Computed values

- Heusler Co2FeGe (Fm-3m), double counting: fixed, kelvin: 600: r²SCAN+DMFT at 600 K with a fixed double counting share of the density of states projected onto magnetic ions at the poorer gap edge in dynamical mean-field theory (0 if there is no gap or a wide band sets it) 0.00 %
- VSbO4 (I41md), double counting: following, kelvin: 600: r²SCAN+DMFT at 600 K share of the density of states projected onto magnetic ions at the poorer gap edge in dynamical mean-field theory (0 if there is no gap or a wide band sets it) 71 %